Task: estimate the PBEsol+DMFT at 600 K with a fixed double counting result for GaMn3Ti2 (P63/mmc, no. 194) (double counting: fixed, bands: pbesol, kelvin: 600).
Answer: share of the density of states projected onto magnetic ions at the poorer gap edge in dynamical mean-field theory (0 if there is no gap or a wide band sets it) 0.00 %

Task: estimate the r2SCAN result for FeKSe2 (C2/c, no. 15).
Answer: volume per atom 28.1 Å3/atom

Q: What does r2SCAN+rVV10 give for Ti4ScP5 (R-3m, no. 166)?
A: The volume per atom is 16.0 Å3/atom.

Task: estimate the HSE06 result for Mn2GeO4 (Pnma).
Answer: calculated Eg^dir 2.90 eV, calculated SOC-corrected band gap 2.90 eV, density ρ 4.79 g/cm^3 and energy relative to the most stable decomposition products -19 meV per atom
Experiment gives it a density of 4.82 g/cm³ (α, olivine type, X-ray density).